bare Cu(111) substrate, ordered monolayer of the phosphonic acid C11H26NO3P (R-PO(OH)2 → RPO3H* + ½ H2, R = 11-aminoundecyl), coverage 5.21 molecules nm⁻², 2 per surface cell by rev-vdW-DF2 (remark: not checked against measurements) => reaction energy per molecule relative to the uncoated surface and gas-phase molecules (negative = favorable) -2.24 eV, areal reaction energy ΔE/A (uncoated surface and gas as reference, ΔE < 0 favorable) -11.7 eV/nm², Φ_bare 5.07 eV
bare Ru(0001), ordered monolayer of the thiol C2H6S (R-SH → RS* + ½ H2, R = ethyl), 4.54 molecules per nm², 2 per cell by r2SCAN+rVV10 on rev-vdW-DF2 geometries (remark: not checked against measurements) => reaction energy per molecule relative to the uncoated surface and gas-phase molecules (negative = favorable) -2.48 eV, Φ_bare 5.16 eV
bare Au(111) substrate, ordered monolayer of the thiol C6HF5S (R-SH → RS* + ½ H2, R = pentafluorophenyl), coverage 3.43 molecules nm⁻², 2 per surface cell by optB88-vdW on rev-vdW-DF2 geometries (remark: not checked against measurements; without the metal adatoms that real thiolates bind; without the herringbone reconstruction) => reaction energy per molecule relative to the uncoated surface and gas-phase molecules (negative = favorable) -0.97 eV
clean monoclinic WO₃(001), ordered monolayer of the amine C12H27N (R-NH2 → RNH2*, R = dodecyl), coverage 3.69 molecules nm⁻², 2 per surface cell by BEEF-vdW on rev-vdW-DF2 geometries (remark: not checked against measurements) => reaction energy per molecule relative to the uncoated surface and gas-phase molecules (negative = favorable) -1.79 eV
bare W(110) substrate, ordered monolayer of the alkyne C20H38 (R-C≡CH → RCC* + ½ H2, R = octadecyl), coverage 4.72 molecules nm⁻², 1 per surface cell by optB88-vdW on rev-vdW-DF2 geometries (remark: not checked against measurements) => reaction energy per molecule relative to the uncoated surface and gas-phase molecules (negative = favorable) -5.57 eV
bare α-Al₂O₃(0001) slab, ordered monolayer of the carboxylic acid C9H18O2 (R-COOH → RCOO* + H*, R = octyl, H* on a surface anion), coverage 2.56 molecules nm⁻², 1 per surface cell by optB88-vdW on rev-vdW-DF2 geometries (remark: not checked against measurements) => reaction energy per molecule relative to the uncoated surface and gas-phase molecules (negative = favorable) -3.16 eV
bare Co(0001) substrate, ordered monolayer of the sulfonic acid C8H18O3S (R-SO3H → RSO3* + ½ H2, R = octyl), coverage 3.81 molecules nm⁻², 1 per surface cell by r2SCAN+rVV10 on rev-vdW-DF2 geometries (remark: not checked against measurements) => reaction energy per molecule relative to the uncoated surface and gas-phase molecules (negative = favorable) -1.98 eV, Φ_bare 5.11 eV
bare Cu2O(111), ordered monolayer of the carboxylic acid C12H22O2 (R-COOH → RCOO* + H*, R = undec-10-enyl, H* on a surface anion), 4.84 molecules per nm², 3 per cell by r2SCAN+rVV10 on rev-vdW-DF2 geometries (remark: not checked against measurements; a non-stoichiometric surface may be more stable; not every molecule is bonded to the surface; protons moved, so the layer isn't quite the equation's product; includes a rearrangement of the surface) => reaction energy per molecule relative to the uncoated surface and gas-phase molecules (negative = favorable) -2.22 eV
clean monoclinic HfO₂(001), ordered monolayer of the thiol C12H10S (R-SH → RS* + H*, R = biphenyl-4-yl, H* on a surface anion), coverage 2.53 molecules nm⁻², 2 per surface cell by r2SCAN+rVV10 on rev-vdW-DF2 geometries (remark: not checked against measurements; includes a rearrangement of the surface) => reaction energy per molecule relative to the uncoated surface and gas-phase molecules (negative = favorable) -2.52 eV
bare monoclinic ZrO2(-111), ordered monolayer of the phosphonic acid C18H39O3P (R-PO(OH)2 → RPO3H* + H*, R = octadecyl, H* on a surface anion), 2.25 molecules per nm², 1 per cell by r2SCAN+rVV10 on rev-vdW-DF2 geometries (remark: not checked against measurements; protons moved, so the layer isn't quite the equation's product) => reaction energy per molecule relative to the uncoated surface and gas-phase molecules (negative = favorable) -5.12 eV
bare Mo(110) substrate, ordered monolayer of the carboxylic acid C3H6O2 (R-COOH → RCOO* + ½ H2, R = ethyl), coverage 3.58 molecules nm⁻², 1 per surface cell by rev-vdW-DF2 (remark: not checked against measurements; a carboxylate has bent over, and binds through its carbon too) => reaction energy per molecule relative to the uncoated surface and gas-phase molecules (negative = favorable) -2.43 eV, areal reaction energy ΔE/A (uncoated surface and gas as reference, ΔE < 0 favorable) -8.7 eV/nm²
α-cristobalite SiO2(101) with 4.9 single silanols per nm², ordered monolayer of the silanetriol C11H27NO3Si (O-H* + R-Si(OH)3 → O-Si(OH)2R* + H2O, R = 11-aminoundecyl), 4.9 molecules per nm², 2 per cell by BEEF-vdW on rev-vdW-DF2 geometries (remark: not checked against measurements; the silanes aren't cross-linked) => reaction energy per molecule relative to the uncoated surface and gas-phase molecules (negative = favorable) -1.14 eV
clean TiO₂ anatase (101), ordered monolayer of the alcohol C8H18O (R-OH → RO* + H*, R = octyl, H* on a surface anion), coverage 3.45 molecules nm⁻², 2 per surface cell by optB88-vdW on rev-vdW-DF2 geometries (remark: not checked against measurements; protons moved, so the layer isn't quite the equation's product) => reaction energy per molecule relative to the uncoated surface and gas-phase molecules (negative = favorable) -1.81 eV
bare (100) surface of TiN, ordered monolayer of the amine C8H19N (R-NH2 → RNH2*, R = octyl), coverage 3.74 molecules nm⁻², 1 per surface cell by BEEF-vdW on rev-vdW-DF2 geometries (remark: not checked against measurements) => reaction energy per molecule relative to the uncoated surface and gas-phase molecules (negative = favorable) -0.85 eV, Φ_bare 3.15 eV